r²SCAN+U run on CaZnCo₂F₈ in Cmmm, no. 65 finished: average Bader volume of Ca = 11.4 Å³, average Bader volume of Zn = 8.7 Å³, average Bader volume of Co = 9.6 Å³, average Bader volume of F = 14.0 Å³
r2SCAN meta-GGA run on ZrAu₆In in Pmm2, no. 25 finished: atomic volume = 18.3 Å³/atom